r2SCAN+rVV10 predicts that wurtzite ZnO doped with 75% Mg on the cation sites (stress-free, one quasi-random Mg36Zn12O48 cell, single domain) (remark: this method missed its lab check) has a piezoelectric charge constant d33 of 25.4 pm/V, a piezoelectric charge constant d31 of -10.4 pm/V, a piezoelectric charge constant d15 of -7.8 pm/V and a substrate-clamped piezoelectric response d33,f along c of 11.36 pm/V.

r2SCAN predicts that Hf replacing B in zinc-blende boron nitride has a d$_{min}$(Hf–N), q = +1 of 1.88 angstrom and a Hf dopant offset from the lattice site at q = +1 of 0.03 angstrom.

ωB97M-V//ωB97X-D3(BJ) gives gaseous Rh(iPr-amd) (name: (N,N'-diisopropylacetamidinato)rhodium) (remark: a ground state's spin is unsure) a Rh 5s character of the added electron's orbital in the geometry-optimised anion of 71 %, a N 2p character of the added electron's orbital in the geometry-optimised anion of 5 %, a residual weight of the relaxed anion's extra-electron orbital after projecting out the occupied free-atom shells of 18 % and an RMS orbital radius of the additional electron in the relaxed negative ion of 2.6 angstrom.

r2SCAN on r2SCAN+rVV10 geometries predicts that the 180° DW on (10$\bar{1}$0) in wurtzite-type Al$_{0.667}$Lu$_{0.333}$N (the zigzag inversion boundary IDB*, one random arrangement of 216 sites) (remark: not checked against measurements) has a domain wall energy density of 154 mJ/m² and an average domain wall migration barrier per unit area for a one-step advance of a flat wall of 376 mJ/m².

transition-state theory on optB88-vdW//r2SCAN+rVV10 predicts that bis(cyclopentadienyl)dihydridomolybdenum adsorbed on a full inhibitor layer of acetylacetone (enol) (bound by Hacac + OH* → C5H7O2* + H2O; 3.6 per nm²), less one molecule per cell, on amorphous Al$_2$O$_3$ with 7.2 OH/nm² (1.11 nm² cell, gas at 10 Pa) (remark: not checked against measurements; one patch of a glass that a learned potential made; the slab has a lower form; with estimated vibrations) has a log10 θ$_{eq}$ of the intact molecule at 250 °C, neglecting reactions of -5.9.

RPBE on rescaled r2SCAN geometries gives a free-standing 1.73 nm thick (111) film of NiAl in Pm-3m (21 atomic layers, both faces Al-terminated, 300 K, current along [10-1]) (remark: not checked against measurements) a Sharvin conductance per unit width of 16.3 G₀/nm, an area-specific ballistic conductance G$_{bal}$/A of 0.715 ×10¹⁵ S/m², a ballistic conductance per unit area normalised by its bulk value of 0.717 and a ratio of electrical conductivity to that of the bulk for a common constant relaxation time of 0.592.

transition-state theory on r2SCAN+rVV10 predicts that the reaction EtOH → OEt* + H* (by O-H scission; EtOH = ethanol) on Cu2O(100) with 5.6 bridging OH per nm² (a model of copper's native oxide) (1.43 nm² cell, gas at 10 Pa) (remark: this method missed its lab check on sticking probabilities; with estimated vibrations) has a log10 of the prefactor of the reaction from the adsorbed state in s⁻¹ at 250 °C of 11.8 and a base-10 logarithm of the unimolecular rate constant from the adsorbed state in s⁻¹ at 250 °C of 5.9.

optB88-vdW//r2SCAN+rVV10 gives the reaction O-[C3H9Si]* + Ru(acac)3 → O-Ru(acac)2* + [C3H9Si]acac (Ru(acac)3 = tris(acetylacetonato)ruthenium) at a full inhibitor layer of (dimethylamino)trimethylsilane (bound by SiMe3(NMe2) + H* → SiC3H9* + C2H7N; 2.8 per nm²), less one molecule per cell, on amorphous SiO$_2$ with 4.1 OH/nm² (1.45 nm² cell) (remark: not checked against measurements; one patch of a glass that a learned potential made; the slab has a lower form) a reaction energy to the adsorbed products, relative to the separated reactants of 0.33 eV and a net reaction energy with reactants and products at infinite separation of 1.74 eV.

HSE06 predicts that a Si₂Ge≡Si• centre near the interface of SiO$_2$ on Si$_{0.75}$Ge$_{0.25}$(110) pseudomorphically strained to Si (0.8 Å into the Si0.75Ge0.25 from interface 2, total charge 0, reaction: Si• + H2 → Si-H + H) (remark: one path at one site in one model; the released atom ends up bonded, not free; this method missed its lab check) has a forward activation energy of 0.99 eV, a backward barrier of 0.35 eV and a reaction energy, ΔE of 0.64 eV.

r2SCAN-D4//ωB97X-D3(BJ) gives the gas-phase dissociative electron attachment e⁻ + WOS → WS⁻ + O (remark: not checked against measurements; a ground state's spin is unsure) a thermodynamic threshold energy at 0 K of 5.88 eV.

scalar-relativistic r2SCAN gives an isolated S⁰–Te⁰ atom pair (lowest electronic state found) (remark: the basis may hold a barely bound electron too tightly) a HOMO energy at 0.4 Å of -0.71 eV.

RPBE//rev-vdW-DF2 gives SiClI$_2$* → SiClI* + I* on the Si-terminated NiSi$_2$(111) surface (remark: not checked against measurements) a reaction energy with each species adsorbed separately of -0.16 eV.

LAK on r2SCAN geometries predicts that a Ga atom (with a share of the trapped electrons; neighbours O at 1.84 and 1.86 Å; nearest metal In at 2.76 Å; 2.09 Å from the defect) at an O vacancy holding one H (charge -1; as H on metal; the missing O was bonded to 1 In and 2 Ga; nearest metals Ga at 1.9 Å, Ga at 2.1 Å, In at 2.2 Å, In at 3.5 Å and Ga at 3.7 Å) in amorphous In-Ga mixed oxide with a molar In-to-Ga ratio of 1:1 (remark: such values missed their lab check; a learned potential made the glass; metals trap two of the electrons, and in HSE06 such forms are almost never as stable as charge +1) has a quadrupole interaction constant C_Q of the ⁷¹Ga nucleus of 54.0 MHz and a η$_Q$ of 0.35.

harmonic transition-state theory on rev-vdW-DF2 gives the reaction HCOOH* → HCO* + OH* on Ru(0001) precovered with 1.9 (Cp) per nm² (1.59 nm² cell) (remark: this method missed its lab check on clean surfaces' barriers; may be too fast, as any rise to the separated fragments isn't counted; a reactant or product has no intact minimum) a decadic logarithm of the forward rate coefficient in s⁻¹ at 200 °C of 11.8, a decadic logarithm of the forward rate coefficient in s⁻¹ at 300 °C of 11.9 and a decadic logarithm of the forward rate coefficient in s⁻¹ at 400 °C of 11.9.

PBE0-D3(BJ) predicts that the gas-phase reaction Si(CH3)3(OC(CF3)(CHC(CF3)(O))) → Si(CH3)3(OH) + CF3CCC(CF3)O (remark: not checked against measurements) has a reaction enthalpy Δ$_r$H at T = 298 K of 202.4 kJ/mol and a ΔS$_{rxn}$ (298 K, 1 bar) of 216 J/(mol K).

r2SCAN ΔSCF on r2SCAN+rVV10 geometries gives a surface Zn atom (bonded to 3 O, and to F of the adsorbate; 1.7 Å below the adsorbate-free surface's top heavy atom) beside reacted CF2 (split into CF (on Ga and O) and F (on Ga and Zn)) on bare amorphous InGaZnO4 (coverage 0.86 per nm²) (remark: its lab check passed, but had no case like this; one small patch, and a learned potential made the glass; other products may be lower) a Zn 2p3/2 core-level shift with respect to the substrate line of 0.46 eV, a Zn 2p3/2 BE shift from the substrate line (initial-state part only) of 0.08 eV and a final-state (screening) contribution to the Zn 2p3/2 binding energy shift from the substrate line of 0.38 eV.

RPBE on rev-vdW-DF2 geometries predicts that one iridium atom on an unsupported, defect-free monolayer of 1H-NbS$_2$ (remark: not checked against measurements) has a cross-layer diffusion barrier from the global-minimum site of 3.17 eV.

RPBE//rev-vdW-DF2 predicts that the CH$_2$CH$_2$CCCHCHC + O → CHCH$_2$CCCHCHC + OH reaction with all species adsorbed on Ir(211) (remark: not checked against measurements) has a reaction energy with each species adsorbed separately of -0.05 eV.

PBEsol + Landauer transport gives interstitial C at the θ-CuAl$_2$ (101)[010] symmetric tilt grain boundary (1.08 solute atoms per nm²) (remark: the same calculation in r2SCAN missed its lab check on pure metals' clean boundaries; a lower structure of the clean boundary exists) a solute contribution to the specific grain boundary resistance of 0.024 fΩ m², an areal resistance of 0.663 fΩ m², a mean probability of electron backscattering at the interface of 40.1 % and a Landauer–Büttiker conductance per unit area of 0.6054 ×10¹⁵ S/m².

transition-state theory with Eckart tunneling on r2SCAN-D4//ωB97X-D3(BJ) gives the O-atom transfer MoO$_2$Cl$_2$(g) + CO(g) → MoOCl$_2$(g) + CO$_2$(g) (remark: the same calculation in ωB97M-V missed its lab check on rates; needs a change of spin, so may be far slower) a log10 of the high-pressure-limit rate constant (cm³ molecule⁻¹ s⁻¹) for the singlet pathway at 100 °C of -27.0, a log10 of the high-pressure-limit rate constant (cm³ molecule⁻¹ s⁻¹) for the singlet pathway at 200 °C of -24.1, a log10 of the high-pressure-limit rate constant (cm³ molecule⁻¹ s⁻¹) for the singlet pathway at 300 °C of -22.2 and a log10 of the high-pressure-limit rate constant (cm³ molecule⁻¹ s⁻¹) for the singlet pathway at 400 °C of -20.9.

r2SCAN predicts that vanadium replacing Si in β-silicon nitride (charge -1, 2 unpaired electrons) has an off-center displacement of V of 0.14 angstrom.

PBE0-D3(BJ)/SMD//B3LYP-D4 gives aqueous-phase scission of the silicon–germanium bond in Si(SiH$_3$)$_2$(OH)-GeH$_3$ (a molecular model for SiGe) by HF (3 further explicit waters, etchant at 1 mol/L, associative path) (remark: this method missed its lab check; the change with temperature is unreliable; ωB97M-V's barriers for Ge and SiGe are far above those from measured etch rates) a common logarithm of the transition-state theory (TST) rate per bond per second in 1 molar etchant at 80 °C of -0.2.

ωB97M-V//ωB97X-D3(BJ) predicts that the gas-phase dissociation ZnMe2(NH3) → ZnMe2 + NH3 (remark: not checked against measurements) has a bond dissociation energy (BDE) at 0 K of 0.26 eV.

LAK with a full core hole on r2SCAN geometries gives an O atom (neighbours Zn at 1.90 Å (which has 4 O), Zn at 2.04 Å (4 O), In at 2.11 Å (6 O), In at 2.21 Å (6 O)) in amorphous In-Zn mixed oxide with a molar In-to-Zn ratio of 1:1 (defect-free, quenched sample 1, 1 eV broadening, energy scale calibrated to ZnO's measured peak) (remark: not checked against measurements; a learned potential made the glass) a X-ray absorption cross-section σ at O K-edge peak 1 of 2 of 0.78 Mb and a σ$_{abs}$ at O K-edge peak 2 of 2 of 0.91 Mb.